DFT results

Within optB88-vdW, a neutral Sn vacancy (8-fold site) in AgAu3Cu2Sn2 (Pm) (32-atom cell) is found to have a density of states N(E) averaged over approximately E_F ± 0.4 eV of 0.338 states/eV per atom.
Within r2SCAN+rVV10, tetragonal Ti3PtO (I4/mcm, #140) is found to have a density of states N(E) averaged over approximately E_F ± 0.4 eV of 0.890 states/eV per atom.
Si substituting for As in a sheet of MnAsS4 (1 in 6) was studied in HISS, where its density of states N(E) averaged over approximately E_F ± 0.4 eV equals 0.164 states/eV per atom, its spin polarisation in the vicinity of the Fermi level equals 22.16 %, its net spin magnetization integrated over the cell equals 13.67 Bohr magnetons and its largest local spin magnetic moment μ_spin equals 3.392 Bohr magnetons.
orthorhombic CoPdZnO4 (Imma, #74) was studied in AM05, where its density of states N(E) averaged over approximately E_F ± 0.4 eV equals 0.428 states/eV per atom.
Within r²SCAN, a neutral cesium monovacancy in monoclinic CsSnSb (C2/m, #12) (supercell of 36 atoms) is found to have a density of states N(E) averaged over approximately E_F ± 0.4 eV of 0.197 states/eV per atom.
tetragonal Co4Ga (I4/m, #87) was studied in PBEsol+SOC, where its density of states N(E) averaged over approximately E_F ± 0.4 eV equals 1.251 states/eV per atom, its largest local spin magnetic moment μ_spin equals 1.319 Bohr magnetons and its highest atom-resolved orbital moment m_L in absolute value equals 0.067 Bohr magnetons.
Within AM05, tetragonal W2RuAl5 (P4/mmm, #123) is found to have a density of states N(E) averaged over approximately E_F ± 0.4 eV of 0.590 states/eV per atom.
orthorhombic Y3Mn4Sn4 (Immm, #71) was studied in r²SCAN, where its density of states N(E) averaged over approximately E_F ± 0.4 eV equals 0.614 states/eV per atom, its spin polarisation in the vicinity of the Fermi level equals -53.90 % and its largest local spin magnetic moment μ_spin equals 4.034 Bohr magnetons.
tetragonal Zr4NS (I4_1md, #109) was studied in HSE, where its density of states N(E) averaged over approximately E_F ± 0.4 eV equals 0.416 states/eV per atom.
Within mBEEF, platinum-site calcium in rhombohedral PtCoO2 (R-3m, #166) (dopant: Ca, 25%) is found to have a density of states N(E) averaged over approximately E_F ± 0.4 eV of 0.104 states/eV per atom.
Within optPBE-vdW, monoclinic RuPd3Si4 (Pm, #6) is found to have a density of states N(E) averaged over approximately E_F ± 0.4 eV of 0.301 states/eV per atom.
BaCaIr2N2 (P-4m2) was studied in rev-vdW-DF2, where its density of states N(E) averaged over approximately E_F ± 0.4 eV equals 0.375 states/eV per atom.
A neutral hafnium antisite on the barium site in rhombohedral BaHfAs2 (R-3m, #166) (supercell of 28 atoms) was studied in r²SCAN, where its density of states N(E) averaged over approximately E_F ± 0.4 eV equals 0.251 states/eV per atom.
T′-phase La2CuO4 was studied in HSE12s, where its density of states N(E) averaged over approximately E_F ± 0.4 eV equals 0.089 states/eV per atom.
Within HSE, orthorhombic ZrTi2V6Mn3 (Immm, #71) is found to have a density of states N(E) averaged over approximately E_F ± 0.4 eV of 0.656 states/eV per atom and a TiV2Mn–ZrV2Mn mixing energy (Immm endmembers as reference) of 3.322 meV atom⁻¹.
Within HSE, platinum-site iron in monoclinic Ti3Rh2Pt2 (C2/m, #12) (1 out of 8) is found to have a density of states N(E) averaged over approximately E_F ± 0.4 eV of 0.410 states/eV per atom.
A neutral sulfur antisite on the copper site in rhombohedral CuS2 (R-3m, #166) (supercell of 24 atoms) was studied in r2SCAN+D3(BJ), where its density of states N(E) averaged over approximately E_F ± 0.4 eV equals 0.346 states/eV per atom.
Aluminum-site germanium in hexagonal Hf6PtAl2 (P-62m, #189) (1 out of 6) was studied in r²SCAN, where its density of states N(E) averaged over approximately E_F ± 0.4 eV equals 0.727 states/eV per atom.
Within GGA-PBEsol, Nb substituting for Hf in HfNiCuIn (P-3m1) (1 in 8) is found to have a density of states N(E) averaged over approximately E_F ± 0.4 eV of 0.529 states/eV per atom.
Within optB88-vdW, tetragonal Ag6InSb (I4/mmm, #139) is found to have a density of states N(E) averaged over approximately E_F ± 0.4 eV of 0.271 states/eV per atom.
A neutral magnesium monovacancy in tetragonal MgV2Ga4 (I4/mmm, #139) (supercell of 28 atoms) was studied in SOGGA11, where its density of states N(E) averaged over approximately E_F ± 0.4 eV equals 0.583 states/eV per atom.
trigonal Ta3V8Au (P3m1, #156) was studied in r²SCAN, where its density of states N(E) averaged over approximately E_F ± 0.4 eV equals 0.953 states/eV per atom.
Within optB88-vdW, tetragonal TiFePt2 (P4/mmm, #123) (remark: doubtful) is found to have a density of states N(E) averaged over approximately E_F ± 0.4 eV of 0.569 states/eV per atom, a spin polarisation in the vicinity of the Fermi level of -77.42 % and a largest local spin magnetic moment μ_spin of 2.369 Bohr magnetons.
Within r²SCAN, trigonal Zr2C (P-3m1, #164) is found to have a density of states N(E) averaged over approximately E_F ± 0.4 eV of 0.733 states/eV per atom.